wurtzite Al0.75Sc0.25N with P on 4.17% of the anion sites, stress-free, one quasi-random Al36Sc12P2N46 cell, lowest unconstrained path found for polarization reversal in 48 formula units / HSE06 on r2SCAN+rVV10 geometries / computed bandgap energy (at the transition state): 3.66 eV
a parallel bilayer of CdI2-type ZnBr2 in AbC BcA stacking, sites lettered from the bottom, anions in capitals / HSE06 on r2SCAN+rVV10 geometries (remark: not checked against measurements) / computed bandgap energy: 4.61 eV